- c-BAs, H replacing As, charge -1, 1 unpaired electron, H relaxed off the site: r2SCAN on-site spring constant k$_{min}$ of hydrogen in the most compliant direction 2.5 eV/Å², on-site force constant of H along the intermediate principal axis 2.8 eV/Å², on-site IFC of H (stiffest axis) 22.6 eV/Å²